DFT results

Within r2SCAN+rVV10, the reaction O-InCl2* + H2O → O-InCl(OH)* + HCl (co-reactant's ligand exchange; following O-H* + InCl3 → O-InCl2* + HCl; the grafted In is bonded to one O and one OH of the surface) on wurtzite-phase ZnO(0001) ALD starting surface with 5.6 bridging hydroxyls (OH) per nm² (1.08 nm² cell) (remark: the polar slab has an unscreened field) is found to have a zero-point correction to the adsorption energy before reaction of 0.15 eV and a zero-point correction to the reaction energy (from the separated reactants to the separated products) of -0.05 eV.

Within r2SCAN+rVV10, the etch step (*NH)2(*O)SiF + HCl(g) → (*NH)(*O)SiClF + *NH2 (HCl breaking the Si-N back bond) on amorphous Si2N2O with 1.7 NH2, 3.4 OH and 3.4 NH per nm² (at the Si that starts bonded to F at 1.59, O at 1.64, N at 1.69 and N at 1.71 Å, whose 1.71 Å bond breaks, 1.18 nm² cell) (remark: a proton is already shared or passed in the adsorbed state; one patch of a glass that a learned potential made; one site of one small amorphous model; the surface is metastable, as it has a lower form) is found to have a zero-point correction to the adsorption energy before reaction of 0.13 eV.

The etch step *W + *OH + HBr(g) → *W-Br + H2O(g) (HBr turning OH into H2O; once the site has reacted with 1 HBr) on bare (001) surface of monoclinic WO3 (1.08 nm² cell) was studied in r2SCAN+rVV10, where its zero-point correction to the adsorption energy before reaction equals 0.05 eV and its zero-point correction to the reaction energy (from the separated reactants to the separated products) equals 0.09 eV.

Within r2SCAN+rVV10, the reaction GeH4 → GeH3* + H* (dissociative adsorption) on bare Cu(111) surface (0.88 nm² cell) is found to have a zero-point correction to the adsorption energy before reaction of -0.02 eV and a zero-point correction to the reaction energy (from the separated reactants to the product) of -0.04 eV.

The etch step F(g) → F (on the site's own Si), with the surface's Si-Si (the named bond) parted (the first reaction of F• near the Si-Si back bond of (*Si)2SiCl2; once the site has reacted with 1 Cl2) on Si(100)(2×1)-Cl, one Cl atop each dimer atom (1.18 nm² cell) was studied in r2SCAN+rVV10 (remark: includes the strain of a crowded layer), where its zero-point correction to the adsorption energy before reaction equals 0.01 eV.

Within r2SCAN+rVV10, the reaction GeH4(g) → GeH3* + H* (dissociative adsorption; GeH3 goes to the B atom and H to the Ge atom) at the two atoms of one dimer (bare Ge and bare B) on bare Ge(001)-2×1 surface (2.56 nm² cell) is found to have a zero-point correction to the adsorption energy before reaction of 0.01 eV.

Within r2SCAN+rVV10, the reaction S-H* + SiMe3(NMe2) → S-SiMe3* + HNMe2 (first ligand exchange) on zinc-blende ZnS(110), with one H2S for each top Zn, a third of them split into SH and H (1.22 nm² cell) (remark: a more strongly bound state lies off this path; the reference surface relaxed to a lower form) is found to have a zero-point correction to the adsorption energy before reaction of 0.01 eV.

The ligand transfer F* + SiHCl(CH3)2 → H* + SiFCl(CH3)2, which hands H to a top Li atom (originally bonded to 5 F) on LiF(100) facet (1.18 nm² cell) was studied in r2SCAN+rVV10, where its zero-point correction to the adsorption energy before reaction equals 0.01 eV.

Within r2SCAN+rVV10, the etch step SF4(g) → F (on 1 Zr) + SF3 (on 1 O and 2 Zr) (SF4 breaking its S-F bond) on clean m-ZrO2 (-111) surface (1.33 nm² cell) is found to have a zero-point correction to the adsorption energy before reaction of 0.02 eV and a zero-point correction to the reaction energy (from the separated reactants to the product) of 0.03 eV.

The reaction O-H* + SiH2(NEt2)2 → O-SiH2(NEt2)* + HNEt2 (first ligand exchange) on hydroxylated monoclinic HfO2(001), with 7.6 bridging OH per nm² (1.06 nm² cell) was studied in r2SCAN+rVV10, where its zero-point correction to the adsorption energy before reaction equals 0.04 eV and its zero-point correction to the reaction energy (from the separated reactants to the separated products) equals 0.02 eV.

The etch step Cl(g) → Cl (on its neighbour Si), with none of the surface's bonds parted (the first reaction of Cl• near the Ge-Si back bond of (*Si)2(*SiCl)GeCl) on Cl-terminated Si0.5Ge0.5(100)-(2×1) surface with one Cl per dimer atom (near the site: one Si atom starts bonded to Si at 2.35, Ge at 2.38, Ge at 2.40, Ge at 2.40 Å, 1.22 nm² cell) was studied in r2SCAN+rVV10 (remark: one random arrangement of the alloy; without the halogen atom's spin-orbit coupling), where its zero-point correction to the adsorption energy before reaction equals 0.01 eV.

The ligand transfer F* + Ga(CH3)3 → CH3* + GaF(CH3)2, which hands CH3 to a top Al atom (originally bonded to 6 F) on α-AlF3(01-12) at its sixfold site (1.92 nm² cell) was studied in r2SCAN+rVV10, where its zero-point correction to the adsorption energy before reaction equals 0.11 eV and its zero-point correction to the reaction energy (from the separated reactants to the separated products) equals 0.00 eV.